DFT results

compound & symmetry & system & theory & remark & result \\
\hline
FePdPt2Ni4 & P-4m2 & at 6 GPa & mBEEF & - & N(E) within ~0.4 eV of EF 0.770 states/eV per atom; spin polarisation in the vicinity of the Fermi level -58.68 %; maximum atom-resolved spin moment 3.212 μB \\
trigonal S1 Se6 Sn4 Te1 & P3m1 & - & BEEF-vdW & - & N(E) within ~0.4 eV of EF 0.158 states/eV per atom \\
monoclinic Au5 Mo1 & P2/m & -0.8% isotropic strain within the (001) plane & HISS & - & N(E) within ~0.4 eV of EF 0.287 states/eV per atom; maximum atom-resolved spin moment 3.000 μB \\
VSn3S8 & P3m1 & - & vdW-DF-cx & - & N(E) within ~0.4 eV of EF 0.250 states/eV per atom; spin polarisation in the vicinity of the Fermi level 78.67 %; maximum atom-resolved spin moment 1.209 μB \\
Ba2InTe4 & P21/m & - & HSE06 & - & N(E) within ~0.4 eV of EF 0.052 states/eV per atom \\
monoclinic Co1 Cu8 Pt4 Ru1 & P2/m & - & PBEsol & - & N(E) within ~0.4 eV of EF 0.635 states/eV per atom; spin polarisation in the vicinity of the Fermi level -19.24 %; maximum atom-resolved spin moment 1.470 μB \\
tetragonal Ag1 Bi1 Sn1 & P4/nmm & - & PBEsol & - & N(E) within ~0.4 eV of EF 0.507 states/eV per atom \\
hexagonal Mo3 Se8 Ta1 & P6̄m2 & - & GFN1-xTB (tight binding) & doubtful: it relaxed to a cell whose proportions differ from the given one's by over 8% & N(E) within ~0.4 eV of EF 0.338 states/eV per atom \\
monoclinic B3 Mo1 V1 & C2/m & - & PBEsol & - & N(E) within ~0.4 eV of EF 0.389 states/eV per atom \\
rhombohedral Bi2 Ga1 In1 & R3m & - & r²SCAN & - & N(E) within ~0.4 eV of EF 0.114 states/eV per atom \\
pyrite-type IrO₂ & - & - & r²SCAN & - & N(E) within ~0.4 eV of EF 0.612 states/eV per atom; modulus of rigidity (Hill average) 157.0 GPa; E_VRH 406.0 GPa; elastic constant C11 504.9 GPa; elastic constant C12 237.4 GPa; elastic constant C44 174.8 GPa \\
trigonal Au3 C6 Cs1 N6 Pd1 & P312 & - & LDA & doubtful: the average over energy may be far from the value at the Fermi level itself, and can even change the other way & N(E) within ~0.4 eV of EF 0.330 states/eV per atom \\